Q: What does DFT (r2SCAN) give for tetragonal Fe8Hg [I4/mmm]?
A: The density of states within about 0.2 eV of the Fermi energy is 0.715 states/eV per atom, the electron spin polarization in an energy window around E_F is -56.52 % and the maximum atom-resolved spin moment is 2.833 μ_B.

Task: estimate the DFT (PBEsol) result for tetragonal Fe3Ni2 [P4/mmm] (uniaxial [100] strain of -0.8%).
Answer: atomic volume 10.8 Å³/atom

Task: estimate the DFT (PBEsol) result for orthorhombic Ir2C [Pnnm].
Answer: atomic volume 12.0 Å³/atom

Task: estimate the B1WC result for orthorhombic SO2 [Aea2] (uniaxial [010] strain of -1%).
Answer: computed energy band gap 4.40 eV